At the ωB97M-V//ωB97X-D3(BJ) level, gaseous HfMe2 (name: dimethylhafnium) shows a Hf 5d contribution to the orbital occupied by the extra electron at the optimized anion geometry of 92 %, an excess-electron MO fraction outside the free atoms' occupied AO shells (optimized anion) of 7 % and a root-mean-square orbital radius r_rms of the excess electron (relaxed anion) of 1.7 Å. At the DFT-r2SCAN level, substitutional sodium on the magnesium site (Na(Mg)) in rock-salt MgO shows a closest sodium–oxygen distance, charge state 0 of 2.17 Å and a displacement of Na from the lattice site in charge state 0 of 0.04 Å. According to r2SCAN-D4//ωB97X-D3(BJ), the gas-phase dissociative electron attachment e⁻ + AlCl3(NMe3) → AlCl2(NMe3)⁻ + Cl (remark: not checked against measurements) has a minimum energy thermochemically required for the reaction at 0 K of 4.25 eV. According to r2SCAN+rVV10, a free-standing (100) film of 8 cation layers cut from anatase (I41/amd) TiO2 (2×1 cell, with 2 H2O taken up on each face per 72 Å² cell) (remark: this method missed its lab check) has a surface energy (mean of both faces, relative to the crystal and free H2O at 0 K) of 0.51 J/m² and an E_ads per H2O on the clean slab (negative if exothermic) of -1.023 eV. According to DFT-r2SCAN, rock salt ZnO with uncompensated vacancies on 2.08% of the O sites (stress-free, Zn48O47 cell) (remark: not checked against measurements) has a lattice parameter a of 4.265 Å. At the CCSD(T)//ωB97X-D3(BJ) level, the gas-phase ligand-exchange reaction Ti(CH3)Cl3 + SiH2Cl2 → TiCl4 + SiH2ClCH3 (remark: not checked against measurements) shows an enthalpy of reaction at 298 K of -69.6 kJ mol⁻¹. According to a collision-limit estimate on PBE0-D3(BJ), the gas-phase reaction SnCl4(NMe3) → SnCl4 + NMe3 (remark: not checked against measurements) has an upper limit of log10 k∞ (k∞ in s⁻¹) at 200 °C of 10.6, an upper limit of log10 k∞ (k∞ in s⁻¹) at 300 °C of 12.0 and an upper limit of log10 k∞ (k∞ in s⁻¹) at 400 °C of 12.9. At the DFT-PBEsol level, random substitution of silicon by carbon in cubic CoSi2 [No. 225] (2.9 per 100 lattice sites, or 4% of the Si sites) (remark: many defects may have changed form on relaxing) shows a shortest C–C distance of 2.80 Å, a minimum interatomic distance r_min for C-Co pairs of 1.86 Å, a minimum interatomic distance r_min for C-Si pairs of 2.13 Å, a shortest Co–Co distance of 2.52 Å, a minimum interatomic distance r_min for Co-Si pairs of 2.21 Å and a shortest Si–Si distance of 2.44 Å. According to DFT-PBEsol, Si at the Σ3 (112)[1-10] symmetric tilt grain boundary in bcc W (one solute atom per 0.74 nm²) (remark: the same calculation in r2SCAN missed its lab check) has an energy change on moving the solute from a substitutional site in bulk W to the most stable segregation site of -0.34 eV. At the r2SCAN on r2SCAN+rVV10 geometries level, a free-standing (001) slab of polar orthorhombic (Pca21) HfO2 with 12 cation layers (polar axis c, with 1 × (F⁻ added on the positive face and O replaced by F on the negative face) per 26 Å² cell) (remark: not checked against measurements) shows a surface energy (mean of both faces, relative to the crystal and free HF and H2O at 0 K) of 1.16 J/m², a ΔE vs. bulk m-phase (P21/c) and free HF and H2O at 0 K of 220.4 meV per cation, an energy of the parent bulk crystal relative to the bulk monoclinic (P21/c) phase of 61.7 meV per cation and a difference in vacuum energy level, positively poled face minus negatively poled face of -0.40 eV. According to HSE06 on r2SCAN+rVV10 geometries, polar orthorhombic (Pca21) ZrO2 with Ca on 3.12% of the cation sites and compensating vacancies on 1.56% of the O sites (stress-free, one quasi-random Zr31CaO63 cell, uniform polarization reversal with the polar and spacer layers swapping roles) has a calculated energy gap (at the transition state) of 5.27 eV. According to rev-vdW-DF2, AlHF2(a) → AlF2(a) + H(a) on the Ru(0001) facet has a d_TS(Al-H), breaking bond of 2.33 Å, a ν‡ (magnitude of the imaginary frequency, fixed slab) of 387 cm-1, a q_Bader(ads) at the TS of 0.25 e and a ΔZPE‡ (forward) of -0.06 eV.